First-principles data

Compound & Theory & Remark & Result \\
\hline
amorphous C:H (78 at.% C and 22 at.% H, density 1.914 g/cm³) & r²SCAN+rVV10 & a learned potential made the glass; this method failed its lab check; its conductivities tend to be low & Allen-Feldman thermal conductivity (600 K) 1.96 W/(m K) \\
amorphous SiBN:H (10 at.% Si, 20 at.% B, 30 at.% N and 40 at.% H, density 2.261 g/cm³) & r²SCAN+rVV10 & a learned potential made the glass & pressure 9.3 GPa \\